Calculated properties

* Zr3PdPt2Zn3In3 in Imm2, at 10 GPa: r²SCAN longest Zn bond length in the first coordination shell 3.285 angstrom, volume change -6.173 %
* orthorhombic Ca₂SnO₄ in Pbam, biaxial ε∥ = -3%, (001) plane: HSE06 (remark: without LO-TO splitting) highest phonon wavenumber at q = 0 (without LO–TO splitting) 663 cm-1
* rhombohedral GaSbAs₂ in R3̄m, at the lattice parameters of GaAlAs₂: PBEsol calculated energy gap 0.00 eV
* monoclinic MgZn₃SeTe₂S in Pm: r²SCAN+rVV10 calculated direct gap Eg,dir 0.820 eV
* trigonal SnZnS₂ in P3̄m1: r²SCAN atomic volume 20.4 Å^3/atom
* tetragonal CoNiHg₂ in P4/mmm: TM (remark: not the ground state) E_f 0.26 eV/atom
* monoclinic NaHClBr in Cm, biaxial ε∥ = +1.5%, (100) plane: PBEsol atomic volume 25.6 Å^3/atom
* MgSb2C2 in P-3m1: PET-OMat-S (machine-learned potential) atomic volume 18.9 Å^3/atom
* CdPtH6 in R-3: WC effective mass of electrons 0.35 m_e
* orthorhombic Ba₄In₃Ga₃Si₂ in Imm2: HSE06 calculated energy gap 0.00 eV
* rhombohedral NaNiCl₃ in R3̄: PBEsol calculated energy gap 1.15 eV
* trigonal CaSnF₆ in P312, P = 8 GPa: GW (G0W0@PBE) calculated energy gap 9.71 eV